Simulation summary

HSE12s gives LaPtGe3 (I4mm, No. 107) (uniaxially strained by +3% along [001]) a N(E) within ~0.2 eV of EF of 0.188 states/eV per atom, a total energy per atom referenced to zero strain of 6.721 meV/atom and an applied uniaxial stress (σ > 0 for tension) of 3.525 GPa. HSE06 predicts that TiRuNiAl (P4mm, No. 99) (remark: doubtful: it includes the strain energy of another functional's geometry) has a ΔHf of -0.81 eV atom⁻¹. r²SCAN predicts that hcp Cd (at p = 1.5 GPa) has a room-temperature resistivity of 10.6 micro-ohm cm. Experiment gives Cd (P63/mmc) at ambient pressure a resistivity of 6.83 μΩ cm (273 K, electrodeposit). r²SCAN gives NaAgGe2H6 (Pm, No. 6) (remark: without LO-TO splitting) an ω_max(Γ) of 1944 cm-1. r2SCAN+D4 gives Ga5P4Sb (Imm2, No. 44) a hole eff. mass (directional harmonic avg.) of 0.277 m₀. PBEsol predicts that ScBiO3 (Cc, No. 9) ((001) biaxial strain, ε = +3%) has a longest Bi–neighbour distance in the first coordination sphere of 2.521 Å and a lattice strain Δd/d0 of the (001) planes of -1.956 %. LAK predicts that Mg2AuZn3 (R-3m) has a calculated E_gap of 0.00 eV. HSE06 predicts that HfAlC2 (P4/mmm) (+2.4% uniaxial strain along [001]) has a calculated E_gap of 0.00 eV. MS1 predicts that Cd2PbS2Te (P3m1) has an electron effective mass m* of 0.28 m₀. r²SCAN gives SrTiO3 (Pnma) (on the lattice of CaTiO3) a mean nearest-neighbor separation of 2.036 Å and a mean bond length between the Sr site and its 8 nearest neighbours of 2.652 Å. r²SCAN gives BaPt3Ge2 (P6/mmm) a calculated E_gap of 0.00 eV. LDA predicts that MoRh3Ga2 (P4/mmm, No. 123) (remark: doubtful: it includes the strain energy of another functional's geometry) has a ΔHf of -0.52 eV atom⁻¹.